DFT results

| Crystal | Space group | Case | Theory | Remark | Surface formation energy [J/m2] |
|---|---|---|---|---|---|
| (0001)-oriented Pd₃AuBi₂Sb₆ surface | R-3 | 7.4-Å-thick slab | DFT-HSE06 | doubtful: it includes the strain energy of another functional's geometry | 0.71 |
| (100)-oriented Sr₂Ag₂Ga surface | C2/c | 20.0-Å-thick slab | DFT-PBEsol | - | 0.62 |
| (10-10)-oriented SrPdIn surface | P-62m | 13.0-Å-thick slab | GAM | doubtful: it includes the strain energy of another functional's geometry | 0.61 |
| (100)-oriented ZnIn₅Ga₄ surface | C2/m | 8.4-Å-thick slab | DFT-HSE06 | doubtful: it includes the strain energy of another functional's geometry | 0.43 |
| (001)-oriented PtPd₆Au₂ surface | C2/m | 15.8-Å-thick slab | DFT-PBEsol | - | 1.77 |
| YScN2 | I41/amd | (001) surface, 11.6 Å film | DFT-HSE06 | - | 1.13 |
| (001)-oriented ZnSiO₃ surface | Pnma | 9.6-Å-thick slab | DFT-r2SCAN | - | 1.35 |
| (0001)-oriented Fe₇Co₂ surface | P-3m1 | 14.6-Å-thick slab | DFT-PBEsol | - | 3.28 |
| SrAg5In | I-4m2 | (100) surface, 10.8 Å film | vdW-DF-C09 | doubtful: it includes the strain energy of another functional's geometry | 1.19 |
| (311)-oriented L12 Pt₃Sn surface | Pm-3m | 7.2-Å-thick slab | r2SCAN+D3(BJ)-ATM+SOC | doubtful: it includes the strain energy of another functional's geometry | 1.87 |
| (001)-oriented IrCo surface | I4₁/amd | 3.7-Å-thick slab | DFT-r2SCAN | doubtful: it includes the strain energy of another functional's geometry | 2.72 |
| (101)-oriented CaNi₂Cu₄ surface | I4/mmm | 3.8-Å-thick slab | DFT-r2SCAN | - | 1.75 |
| (100)-oriented VPtB surface | Cmcm | 9.3-Å-thick slab | SOGGA | doubtful: it includes the strain energy of another functional's geometry | 3.29 |
| (010)-oriented CoCu₄Al₅ surface | C2/m | 8.0-Å-thick slab | PET-OMat-S (machine-learned potential) | - | 1.45 |
| (110)-oriented MnSn₄Te₅ surface | I4 | 20.7-Å-thick slab | r2SCAN+rVV10 | not the ground state; doubtful: it includes the strain energy of another functional's geometry | 0.37 |
| (11-20)-oriented BaCaZn₂Ge₂ surface | P-3m1 | 6.5-Å-thick slab | DFT-r2SCAN | doubtful: it includes the strain energy of another functional's geometry | 0.99 |